Simulation summary

Formula	Case	Method	Remark	Result
amorphous indium-gallium oxide (1:2 In:Ga)	O atom (bonded to 3 Ga at 1.82 to 2.31 Å), no defects, quench #3	HSE06 on r2SCAN geometries	such values missed their lab check; a learned potential made the glass	¹⁷O C_Q 5.34 MHz
amorphous indium-gallium oxide (1:5 In:Ga)	O atom (bonded to 1 In and 2 Ga at 1.83 to 2.14 Å) (the lower in coupling of 2 such), no defects, quench #5	r²SCAN	such values missed their lab check; a learned potential made the glass	¹⁷O C_Q 4.11 MHz; electric field gradient asymmetry parameter 0.56
amorphous oxide with a metal composition of In:Ga:Zn = 2:3:1	O atom (bonded to 1 In, 1 Ga and 1 Zn; 3.68 Å from the defect) at interstitial H (charge +1; as a hydroxyl; nearest metals Ga at 2.5 Å, In at 2.7 Å, In at 2.9 Å, Zn at 3.1 Å and Ga at 3.1 Å)	HSE06 on r2SCAN geometries	such values missed their lab check; a learned potential made the glass	¹⁷O C_Q 5.01 MHz
amorphous In-Zn oxide (In:Zn = 1:5)	O atom (bonded to 1 In and 3 Zn; 3.78 Å from the defect) at interstitial H (charge +1; as a hydroxyl; nearest metals Zn at 2.3 Å, Zn at 2.4 Å, Zn at 2.5 Å, Zn at 2.6 Å and Zn at 3.1 Å)	LAK on r2SCAN geometries	such values missed their lab check; a learned potential made the glass	¹⁷O C_Q 1.55 MHz
amorphous indium-zinc oxide (1:3 In:Zn)	O atom (bonded to 3 In and 1 Zn; to 2 In and 2 Zn without the defect; 2.99 Å from the defect) at an O vacancy holding two H (charge 0; as two H on metals; the missing O was bonded to 3 In and 1 Zn; nearest metals In at 1.7 Å, Zn at 2.3 Å, In at 2.4 Å, In at 2.7 Å and In at 3.6 Å)	HSE06 on r2SCAN geometries	such values missed their lab check; a learned potential made the glass	¹⁷O C_Q 2.86 MHz
amorphous oxide with a metal composition of In:Ga:Zn = 1:4:1	O atom (bonded to 1 In and 2 Ga at 1.85 to 2.00 Å), no defects, quench #3	HSE06 on r2SCAN geometries	such values missed their lab check; a learned potential made the glass	¹⁷O C_Q 5.90 MHz
amorphous oxide with a metal composition of In:Ga:Zn = 3:2:1	O atom (bonded to 3 In and 1 Ga at 2.10 to 2.18 Å), no defects, quench #3	r²SCAN	such values missed their lab check; a learned potential made the glass	¹⁷O C_Q 1.83 MHz; electric field gradient asymmetry parameter 0.16
amorphous In-Zn oxide (In:Zn = 1:2)	O atom (bonded to 4 Zn; to 1 In and 3 Zn without the defect; 3.13 Å from the defect) at an O vacancy (charge +2; the missing O was bonded to 2 In and 2 Zn; nearest metals In at 2.4 Å, Zn at 2.5 Å, Zn at 2.7 Å, In at 2.8 Å and Zn at 2.9 Å)	HSE06 on r2SCAN geometries	such values missed their lab check; a learned potential made the glass; includes a lasting rearrangement of the glass	¹⁷O C_Q 5.31 MHz
amorphous In-Zn oxide (In:Zn = 2:1)	O atom (bonded to 2 In and 2 Zn; 3.41 Å from the defect) at interstitial H (charge -1; as a hydroxyl; nearest metals Zn at 2.2 Å, In at 2.3 Å, In at 2.4 Å, In at 2.6 Å and Zn at 2.7 Å)	LAK on r2SCAN geometries	such values missed their lab check; a learned potential made the glass; it may ionize in a larger cell; metals trap two of the electrons, and in HSE06 such forms are almost never as stable as charge +1; includes a lasting rearrangement of the glass	¹⁷O C_Q -1.90 MHz
amorphous indium-gallium oxide (2:1 In:Ga)	O atom (bonded to 3 In and 1 Ga at 1.96 to 2.25 Å), no defects, quench #5	r²SCAN	such values missed their lab check; a learned potential made the glass	¹⁷O C_Q -2.14 MHz; electric field gradient asymmetry parameter 0.61
amorphous indium-zinc oxide (1:1 In:Zn)	O atom (bonded to 2 In and 2 Zn; 2.95 Å from the defect) at an O vacancy holding one H (charge +1; as H on metal; the missing O was bonded to 1 In and 2 Zn; nearest metals Zn at 1.7 Å, Zn at 1.9 Å, In at 2.2 Å, Zn at 3.3 Å and Zn at 3.5 Å)	r²SCAN	such values missed their lab check; a learned potential made the glass	¹⁷O C_Q -1.44 MHz; electric field gradient asymmetry parameter 0.88
amorphous oxide with a metal composition of In:Ga:Zn = 1:3:2	O atom (bonded to 3 Ga at 1.85 to 1.89 Å), no defects, quench #8	r²SCAN	such values missed their lab check; a learned potential made the glass	¹⁷O C_Q 6.03 MHz; electric field gradient asymmetry parameter 0.23
amorphous gallium-zinc oxide (1:5 Ga:Zn)	O atom (bonded to 1 Ga and 3 Zn; 3.53 Å from the defect) at interstitial H (charge -1; as a hydroxyl; nearest metals Zn at 2.3 Å, Zn at 2.3 Å, Zn at 2.4 Å, Zn at 2.6 Å and Zn at 2.9 Å)	LAK on r2SCAN geometries	such values missed their lab check; a learned potential made the glass; it may ionize in a larger cell; metals trap two of the electrons, and in HSE06 such forms are almost never as stable as charge +1; includes a lasting rearrangement of the glass	¹⁷O C_Q -1.25 MHz
amorphous Ga-Zn oxide (Ga:Zn = 2:1)	O atom (bonded to 1 Ga and 3 Zn at 1.92 to 2.12 Å), defect-free, quenched sample 5	HSE06 on r2SCAN geometries	such values missed their lab check; a learned potential made the glass	¹⁷O C_Q -1.40 MHz
amorphous indium-gallium oxide (1:1 In:Ga)	O atom (bonded to 3 In and 1 Ga at 1.90 to 2.29 Å), no defects, quench #7	r²SCAN	such values missed their lab check; a learned potential made the glass	¹⁷O C_Q 2.02 MHz; electric field gradient asymmetry parameter 0.23
amorphous In-Ga oxide (In:Ga = 3:1)	O atom (bonded to 2 In and 1 Ga; to 3 In and 1 Ga without the defect; 3.50 Å from the defect) at interstitial H (charge +1; as a hydroxyl; nearest metals Ga at 2.5 Å, In at 2.5 Å, Ga at 2.7 Å, In at 2.7 Å and Ga at 3.0 Å)	HSE06 on r2SCAN geometries	such values missed their lab check; a learned potential made the glass; includes a lasting rearrangement of the glass	¹⁷O C_Q 5.00 MHz
amorphous Ga-Zn oxide (Ga:Zn = 1:2)	O atom (bonded to 1 Ga and 2 Zn; 3.69 Å from the defect) at an O vacancy (charge +2; the missing O was bonded to 2 Ga and 2 Zn; nearest metals Zn at 2.1 Å, Ga at 2.2 Å, Ga at 2.5 Å, Zn at 2.6 Å and Zn at 3.1 Å)	r²SCAN	such values missed their lab check; a learned potential made the glass; includes a lasting rearrangement of the glass	¹⁷O C_Q 5.01 MHz; electric field gradient asymmetry parameter 0.38
amorphous In-Ga-Zn oxide (In:Ga:Zn = 5:1:3)	O atom (bonded to 4 In at 2.15 to 2.39 Å), defect-free, quenched sample 5	HSE06 on r2SCAN geometries	such values missed their lab check; a learned potential made the glass	¹⁷O C_Q 3.02 MHz
a-In2O3	O atom (bonded to 4 In; 3.46 Å from the defect) at an O vacancy holding one H (charge +1; as H on metal; the missing O was bonded to 3 In; nearest metals In at 2.1 Å, In at 2.2 Å, In at 2.3 Å, In at 3.1 Å and In at 3.2 Å)	HSE06 on r2SCAN geometries	such values missed their lab check; a learned potential made the glass	¹⁷O C_Q -2.88 MHz
amorphous gallium-zinc oxide (5:1 Ga:Zn)	O atom (bonded to 3 Ga at 1.84 to 1.95 Å), no defects, quench #5	HSE06 on r2SCAN geometries	such values missed their lab check; a learned potential made the glass	¹⁷O C_Q 6.24 MHz
a-Ga2O3	O atom (bonded to 2 Ga; 3.18 Å from the defect) at an O vacancy (charge +2; the missing O was bonded to 3 Ga; nearest metals Ga at 1.6 Å, Ga at 2.5 Å, Ga at 2.7 Å, Ga at 3.2 Å and Ga at 3.3 Å)	LAK on r2SCAN geometries	such values missed their lab check; a learned potential made the glass	¹⁷O C_Q -5.76 MHz
amorphous oxide with a metal composition of In:Ga:Zn = 1:1:2	O atom (bonded to 1 Ga and 3 Zn; 2.91 Å from the defect) at an O vacancy with one H 2.1 Å away (charge -1; as H on metal; the missing O was bonded to 2 Ga and 1 Zn; the metals nearest to the vacant site are Ga at 1.4 Å, Ga at 1.4 Å, Zn at 2.1 Å, In at 3.1 Å and Zn at 3.1 Å)	HSE06 on r2SCAN geometries	such values missed their lab check; a learned potential made the glass; metals trap two of the electrons, and in HSE06 such forms are almost never as stable as charge +1	¹⁷O C_Q 2.30 MHz
amorphous Ga-Zn oxide (Ga:Zn = 1:1)	O atom (bonded to 2 Ga and 2 Zn at 1.88 to 2.22 Å), defect-free, quenched sample 4	r²SCAN	such values missed their lab check; a learned potential made the glass	¹⁷O C_Q -3.18 MHz; electric field gradient asymmetry parameter 0.83
amorphous oxide with a metal composition of In:Ga:Zn = 1:2:1	O atom (bonded to 2 Ga and 1 Zn; 3.09 Å from the defect) at interstitial H (charge -1; as H on metal; nearest metals Zn at 1.6 Å, Ga at 1.9 Å, Ga at 3.0 Å, Ga at 3.1 Å and Ga at 3.2 Å)	r²SCAN	such values missed their lab check; a learned potential made the glass; usually not the lowest form at this charge; the sign means little, as η is near 1	¹⁷O C_Q 5.06 MHz; electric field gradient asymmetry parameter 0.96